First-principles data

GGA-PBEsol run on BiSbO3 [P21] finished: ρ = 7.966 g/cm^3, ⟨d_NN⟩ = 2.089 Å, cell length a = 5.691 Å, unit-cell parameter b = 8.135 Å, unit-cell parameter c = 7.387 Å, β (conventional cell) = 112.6 °
HSE06 hybrid DFT run on La₄BiAsSe₂ [P2/m] finished: ΔH_f = -1.88 eV/atom
PET-OMAD-S (machine-learned potential) run on Rb₂CdSn [Cmcm] finished: ΔH_f = -0.19 eV/atom
GGA-PBEsol run on TaNbCo [Fmmm] finished: K_0 = 228 GPa
HISS run on Hf₂Nb₂S₅Te₃ [Pm], Bi at the Te position (BiTe) (site 3 of 3), 1 in 6 (remark: doubtful: the average over energy may be far from the value at the Fermi level itself, and can even change the other way) finished: density of electronic states g(E) within roughly 0.4 eV on either side of the Fermi level = 0.359 states/eV per atom
GGA-PBEsol run on PtNi₃Al₄ [I4/mmm], (100) slab, 10.3 Å film finished: calculated band gap = 0.00 eV
GGA-PBEsol run on Ag2SnGeSi2P6 [P1] finished: K_0 = 82 GPa
HSE06+D3 run on CaFAt [P4/nmm], sheet, 3 layers finished: ⟨d_NN⟩ = 2.707 Å, out-of-plane distance between the outermost atoms = 25.34 Å, average spacing between adjacent layers = 9.635 Å
r2SCAN+D4 run on AgS₂ [Pa-3], neutral S vacancy defect (VS), 24-atom cell finished: density of electronic states g(E) within roughly 0.4 eV on either side of the Fermi level = 0.462 states/eV per atom
optB88-vdW run on Ti₄SiC₂S [P-6m2], neutral S vacancy defect (VS), 32-atom cell, from the pure elements (remark: doubtful: it includes the strain energy of another functional's geometry) finished: defect formation enthalpy ΔH_f = 3.85 eV
GGA-PBEsol run on Pt₅Cu₂Ga [Pbam], (100) slab, 10.7 Å film finished: surface energy per unit area = 2.12 J m-2
HISS run on Ni₄AgIn [F-43m] (remark: not the ground state; doubtful) finished: density of electronic states g(E) within roughly 0.4 eV on either side of the Fermi level = 0.558 states/eV per atom